DFT results

[ωB97X-D3(BJ)] transition state of the gas-phase protolysis Nb((CH3)3CN)(N(CH3)2)3 + (CH3)2NNH2 → Nb(CH3N(CH3)NH)((CH3)3CN)(N(CH3)2)2 + HN(CH3)2, via the spin-singlet route: length of the forming H–N bond = 1.39 angstrom, Mayer bond order of the forming H-N bond = 0.35
[ωB97X-D3(BJ)] product complex of the gas-phase reaction Mo(N(CH3)2)4 + Si(NH2)4 → Mo(NHSi(NH2)3)(N(CH3)2)3 + HN(CH3)2, singlet; second reactant: a molecular model of an amino group; surface modeled: silicon nitride: H-N internuclear distance for the bond formed in going from reactants to products = 1.02 angstrom, Mayer bond order of the H–N bond formed in the reaction = 0.91